## Cu3Ga3Se2Te4 in C2, Cd substituting for Cu (site 1 of 3), 1 in 6
DFT (LDA) results
calculated ε(lowest unoccupied) − ε(highest occupied): 0.000 eV

## CuTe2Se2 in P-1, neutral Te vacancy, 30-atom supercell
hybrid DFT (HSE06) results
electronic density of states near the Fermi level (within about 0.4 eV): 0.302 states/eV per atom

## ThFe2Si2 in I4/mmm, neutral native Fe interstitial, 25-atom supercell
DFT (PBEsol) results
electronic density of states near the Fermi level (within about 0.4 eV): 0.716 states/eV per atom

## Mg2Pt4AlSi3 in P-4m2, neutral Pt vacancy (site 1 of 3), 40-atom cell
r2SCAN+SOC results
electronic density of states near the Fermi level (within about 0.4 eV): 0.387 states/eV per atom

## Y2Zn5Si in P2_1/m, Cu substitutional on Zn (3-fold site), site fraction 1/20
DFT (PBEsol) results
substitution energy: 0.20 eV

## Sn5Ge11 in P1
hybrid DFT (HSE06) results
electronic density of states near the Fermi level (within about 0.4 eV): 0.049 states/eV per atom

## Cu4BiP10 in R3m
DFT (r2SCAN) results
unit-cell edge length a: 7.333 angstrom
c lattice constant: 17.76 angstrom

## CaBiO2I in I4mm, (100) surface, 6.0 Å film
optB86b-vdW results
ionization energy: 4.22 eV

## Mn3Ir in Pm-3m, (111) surface plane, 8.2 Å thick film
DFT (r2SCAN) results
remark: doubtful
magnetic moment: 3.32 μ_B/atom

## WReS4 in P-1
rVV10 results
volume per atom: 19.2 Å^3/atom

## Cd2HgSeTe2 in Cm, (010) surface plane, 4.5 Å thick film
DFT (PBEsol) results
specific surface energy: 0.21 J/m^2

## CdHg2Zn2S5 in R3m, Al substituting for Cd, 1 in 4
DFT (r2SCAN) results
substitution energy: -0.52 eV

## Ba4PtPdBr2 in P2/m, neutral Pt vacancy, 32-atom cell, chemical potentials of the pure elements
DFT (PBEsol) results
formation energy: 1.66 eV

## Y5ScNi2Zn4 in C2/m
DFT (PBEsol) results
enthalpy of formation: -0.35 eV/atom

## MgCdS2 in Pmc2_1, (010) surface plane, 7.0 Å thick film
HISS results
calculated smallest direct gap: 3.949 eV

## Li6TaNb4VCo6Al6 in P1
DFT (r2SCAN) results
volume per atom: 13.2 Å^3/atom

## Rb2CrF5 in P4/mmm, neutral F vacancy (5-fold site), 32-atom cell
hybrid DFT (HSE06) results
calculated largest E_g near the Fermi energy: 2.587 eV
calculated ε(lowest unoccupied) − ε(highest occupied): 2.587 eV
total spin magnetic moment of the cell: 1 μ_B
highest spin magnetic moment among all atomic sites: 3.142 μ_B

## YPt2Ge in Pnma
DFT (r2SCAN) results
unit-cell edge length a: 7.358 angstrom
cell parameter along the b axis: 7.049 angstrom
c lattice constant: 5.623 angstrom

## NbP4 in C2/c
PET-OMAD-S (machine-learned potential) results
bulk modulus: 124 GPa

## VW2Si6 in C222, (001) surface plane, 12.9 Å thick film
DFT (r2SCAN) results
electronic density of states near the Fermi level (within about 0.2 eV): 0.418 states/eV per atom

## Hf3TiS5Se3, neutral Hf vacancy (site 2 of 3) in a sheet, 36-atom supercell
hybrid DFT (HSE06) results
remark: doubtful
conduction band minimum below the vacuum level: 4.90 eV

## Hf3ZrC4 in Pm-3m, neutral C vacancy (next to 6 Hf), 64-atom cell
TM results
remark: doubtful: the k-mesh, or the interpolation on it, may be too coarse
electronic density of states near the Fermi level (within about 0.4 eV): 0.144 states/eV per atom

## VFe4Au in F-43m, neutral Fe vacancy, 24-atom supercell
DFT (PBEsol) results
remark: doubtful
mean radial shift ⟨Δr⟩ of the defect's first neighbours (negative if inward): -0.085 angstrom
largest host-atom relaxation distance: 0.096 angstrom

## Zr3C in R-3m, (11-20) surface plane, 9.7 Å thick film
hybrid DFT (HSE06) results
electron work function: 3.02 eV